H/Si0.5Ge0.5(100)-(2×1) at a coverage of one H on each dimer atom, etch step (*Ge)2(*GeH)SiH + HF(g) → (*Ge)(*GeH)SiHF + *GeH (HF breaking the Si-Ge back bond), Si site with initial bond lengths Si-H 1.49 Å and Si-Ge 2.38, 2.39, 2.45 Å, breaking the 2.39 Å bond, 1.22 nm² cell
functional: r2SCAN+rVV10
remark: one random arrangement of the alloy
change in the cell's outward dipole (at the transition state, from the surface before the step): -0.07 e Å
Hirshfeld charge of the reacting Ge atom (at the transition state): -0.04 e
Hirshfeld charge of the reacting Si atom (at the transition state): 0.17 e
Hirshfeld charge of the reacting F atom (at the transition state): -0.10 e
Hirshfeld charge of the reacting H atom (at the transition state): 0.07 e
change in the cell's outward dipole (with the products adsorbed, from the surface before the step): -0.11 e Å

detachment of C6H6 from surface-bound Mo(C6H6), with both C6H6 and Mo staying adsorbed, on Mo(321)
functional: optB88-vdW//rev-vdW-DF2
remark: the same calculation in rev-vdW-DF2 missed its lab check; the barrier may be far too high, as the path may not begin at the reactant's lowest pose; DFT didn't follow the whole path
activation barrier from the adsorbed reactant: 1.01 eV

a free-standing (001) film of 6 cation layers cut from polar orthorhombic (Pca21) Hf0.5Zr0.5O2, polar axis c, Hf and Zr in alternate planes, 1×2 cell, with 1 × (F⁻ added on the positive face and O replaced by F on the negative face) per 53 Å² cell
functional: r2SCAN+rVV10
remark: not checked against measurements; includes the effect of the field from its faces' net charge; rough, as the bare film leaves this phase
energy change from the bare film (per pair of charges put on the faces, taking up HF and giving off H2O, negative if favorable): -1.325 eV

monoclinic ZrO2 (P21/c), Se on O's site, on the 4e site with 3 Zr + 1 O neighbours at a mean 2.21 Å
functional: DFT-HSE06
remark: a further charge may be stable
highest stable charge: 6 e
lowest stable charge: 0.00 e

Cu(111)-supported Pt6 cluster, without surface reaction
functional: RPBE
remark: the same calculation in r2SCAN+rVV10 missed its lab check; a larger cell may hold a lower, longer shape
energy of the heaped or upright form less the flat-lying form: 1.25 eV

amorphous InGaZnO4 generated with a cooling rate of 270 K/ps, Ga atom (bonded to 4 O at 1.78 to 1.94 Å), sample 3, generated by quenching, no defect introduced
functional: DFT-r2SCAN
remark: such values missed their lab check; a learned potential made the glass
quadrupole coupling C_Q of ⁷¹Ga: -25.0 MHz
field-gradient asymmetry η: 0.41

aqueous acid attack by H3O⁺ on cluster-modeled SiO2 (Si(OH)3-OSi(OH)3) with hydrolytic Si-O bond rupture, 4 additional explicit water molecules, 1 M etchant, associative mechanism
functional: ωB97M-V/SMD//B3LYP-D4
remark: this method missed its lab check; the change with temperature is unreliable; probably too high, as the hydronium must stay beside the bond
Gibbs energy barrier at 80 °C (largest rise from the reactants or any minimum reached first): 93.1 kJ/mol
log10 of the Eyring rate per bond in s⁻¹ (80 °C, 1 mol/L of etchant): -0.9
Gibbs energy barrier at 160 °C (largest rise from the reactants or any minimum reached first): 110.8 kJ/mol
log10 of the Eyring rate per bond in s⁻¹ (160 °C, 1 mol/L of etchant): -0.4

amorphous SiO2 with 4.1 OH per nm², reaction O-H* + Ru(chd)(CO)3 → O-Ru(CO)3(chd·H)* (Ru(chd)(CO)3 = tricarbonyl(1,3-cyclohexadiene)ruthenium) at a full inhibitor layer of (dimethylamino)trimethylsilane (bound by SiMe3(NMe2) + H* → SiC3H9* + C2H7N; 2.8 per nm²), less one molecule per cell,, 1.45 nm² cell, gas at 10 Pa
functional: transition-state theory on HSE06-D3(BJ)//r2SCAN+rVV10
remark: not checked against measurements; one patch of a glass that a learned potential made; the product can fall back, so it assumes a further step that takes 1 s; the slab has a lower form; with estimated vibrations
log10 of the net rate per site in s⁻¹, ignoring competing reactions (150 °C): -18.0
log10 of the net rate per site in s⁻¹, ignoring competing reactions (250 °C): -17.3
log10 of the net rate per site in s⁻¹, ignoring competing reactions (350 °C): -17.0